Simulation summary

Q: What does r2SCAN+rVV10 give for a T-phase (P4mm) KNbO$_{3}$ (001) layer between two grounded Ag (001) contacts (17 cation planes thick, ending in NbO2, fcc Ag strained to fit the film, started as one domain, polarity named as it started) (remark: not checked against measurements; the film split into two opposed domains, so its polarization and field are only means)?
A: The perpendicular strain ε$_{⊥}$ at the centre of the film, measured from bulk with the same in-plane lattice is -0.8 %.

Task: estimate the r2SCAN+rVV10 result for a ferroelectric Pca2_1 HfO$_{2}$(001) film sandwiched between Ti-terminated TiN(111) electrodes under short-circuit conditions (8 cation planes thick, rock-salt TiN strained to fit the film, abrupt single-domain model, polarization counted from cubic fluorite, with 1/2 O removed and 1/2 N added for each outermost cation at its top interface, polarized toward the top interface) (remark: not checked against measurements).
Answer: perpendicular strain ε$_{⊥}$ at the centre of the film, measured from bulk with the same in-plane lattice 0.2 % and average out-of-plane polar displacement of cations relative to anions in the bulk 0.29 Å